DFT results

Cs2Ag2BaI6 in C2/m
functional: r²SCAN+rVV10
mean Bader effective charge Q_B of Cs: 0.85 e
mean Bader effective charge Q_B of Ag: 0.32 e
mean Bader effective charge Q_B of Ba: 1.49 e
mean Bader effective charge Q_B of I: -0.64 e

Ca₂Zn₃Si in Fmmm
functional: r²SCAN
mean Bader effective charge Q_B of Ca: 1.37 e
mean Bader effective charge Q_B of Zn: -0.53 e
mean Bader effective charge Q_B of Si: -1.16 e

Pt₇SnP₂ in I4/mmm
functional: r²SCAN
mean Bader effective charge Q_B of Pt: -0.26 e
mean Bader effective charge Q_B of Sn: 1.19 e
mean Bader effective charge Q_B of P: 0.33 e

Ag2Au5Ge2 in P-1
functional: r²SCAN
mean Bader effective charge Q_B of Ag: 0.22 e
mean Bader effective charge Q_B of Au: -0.27 e
mean Bader effective charge Q_B of Ge: 0.46 e

filled skutterudite SrOs₄Sb₁₂
functional: r²SCAN
mean Bader effective charge Q_B of Sr: 1.44 e
mean Bader effective charge Q_B of Os: -0.70 e
mean Bader effective charge Q_B of Sb: 0.11 e

LiMn₂(P₂O₇)₂ in P1
functional: r²SCAN+U
mean Bader effective charge Q_B of Li: 0.92 e
mean Bader effective charge Q_B of Mn: 2.06 e
mean Bader effective charge Q_B of P: 3.88 e
mean Bader effective charge Q_B of O: -1.47 e

Li10B14O25Br2 in F23
functional: r²SCAN
mean Bader effective charge Q_B of Li: 0.91 e
mean Bader effective charge Q_B of B: 2.43 e
mean Bader effective charge Q_B of O: -1.65 e
mean Bader effective charge Q_B of Br: -0.86 e

NiGeIrO₆ in P-31c
functional: r²SCAN+U
mean Bader effective charge Q_B of Ni: 1.44 e
mean Bader effective charge Q_B of Ge: 2.53 e
mean Bader effective charge Q_B of Ir: 2.24 e
mean Bader effective charge Q_B of O: -1.03 e

Sr3Zn2O4Cl2 in I4/mmm
functional: r²SCAN
mean Bader effective charge Q_B of Sr: 1.59 e
mean Bader effective charge Q_B of Zn: 1.22 e
mean Bader effective charge Q_B of O: -1.40 e
mean Bader effective charge Q_B of Cl: -0.81 e

ScTi₂AlN in P4/mmm
functional: r²SCAN
mean Bader effective charge Q_B of Sc: 1.43 e
mean Bader effective charge Q_B of Ti: 1.12 e
mean Bader effective charge Q_B of Al: -1.61 e
mean Bader effective charge Q_B of N: -2.06 e

Ba3Ag4Al4 in Cmcm
functional: r²SCAN
mean Bader effective charge Q_B of Ba: 1.19 e
mean Bader effective charge Q_B of Ag: -1.53 e
mean Bader effective charge Q_B of Al: 0.63 e

K₃YSb₂Te₆ in C2/m
functional: r²SCAN+rVV10
mean Bader effective charge Q_B of K: 0.78 e
mean Bader effective charge Q_B of Y: 1.87 e
mean Bader effective charge Q_B of Sb: 0.75 e
mean Bader effective charge Q_B of Te: -0.95 e

KCdPS₄ in P2₁/m
functional: r²SCAN+rVV10
mean Bader effective charge Q_B of K: 0.85 e
mean Bader effective charge Q_B of Cd: 1.07 e
mean Bader effective charge Q_B of P: 1.63 e
mean Bader effective charge Q_B of S: -0.89 e

Pd₇SnSe₂ in I4/mmm
functional: r²SCAN
mean Bader effective charge Q_B of Pd: -0.07 e
mean Bader effective charge Q_B of Sn: 0.87 e
mean Bader effective charge Q_B of Se: -0.20 e

Fe₂RhIr₆ in P-1
functional: r²SCAN
mean Bader effective charge Q_B of Fe: 0.77 e
mean Bader effective charge Q_B of Rh: 0.00 e
mean Bader effective charge Q_B of Ir: -0.26 e

ErCuGe in P63mc
functional: r²SCAN
mean Bader effective charge Q_B of Er: 1.61 e
mean Bader effective charge Q_B of Cu: -0.48 e
mean Bader effective charge Q_B of Ge: -1.12 e

Ca₅LaIn₆ in Cmmm
functional: r²SCAN
mean Bader effective charge Q_B of Ca: 1.31 e
mean Bader effective charge Q_B of La: 1.21 e
mean Bader effective charge Q_B of In: -1.29 e

Sr2BiAlSe5 in Cmc21
functional: r²SCAN+rVV10
mean Bader effective charge Q_B of Sr: 1.53 e
mean Bader effective charge Q_B of Bi: 1.16 e
mean Bader effective charge Q_B of Al: 2.20 e
mean Bader effective charge Q_B of Se: -1.28 e

TiRh₄ in I4/m
functional: r²SCAN
mean Bader effective charge Q_B of Ti: 1.54 e
mean Bader effective charge Q_B of Rh: -0.39 e

Cs₂InSbI₆ in R-3
functional: r²SCAN+rVV10
mean Bader effective charge Q_B of Cs: 0.86 e
mean Bader effective charge Q_B of In: 0.71 e
mean Bader effective charge Q_B of Sb: 0.93 e
mean Bader effective charge Q_B of I: -0.56 e

Mg2Ir5GaSi2 in P4/mbm
functional: r²SCAN
mean Bader effective charge Q_B of Mg: 1.67 e
mean Bader effective charge Q_B of Ir: -1.41 e
mean Bader effective charge Q_B of Ga: 0.68 e
mean Bader effective charge Q_B of Si: 1.52 e

Ca₉Ga₁₀Nb₂Si₆O₄₂ in P1
functional: r²SCAN
mean Bader effective charge Q_B of Ca: 1.66 e
mean Bader effective charge Q_B of Ga: 1.98 e
mean Bader effective charge Q_B of Nb: 2.89 e
mean Bader effective charge Q_B of Si: 3.30 e
mean Bader effective charge Q_B of O: -1.44 e

CeMgSi₂ in I4₁/amd
functional: r²SCAN
mean Bader effective charge Q_B of Ce: 1.38 e
mean Bader effective charge Q_B of Mg: 1.37 e
mean Bader effective charge Q_B of Si: -1.38 e

Hf₅CrSb₂ in I4/mcm
functional: r²SCAN
mean Bader effective charge Q_B of Hf: 0.96 e
mean Bader effective charge Q_B of Cr: -1.41 e
mean Bader effective charge Q_B of Sb: -1.69 e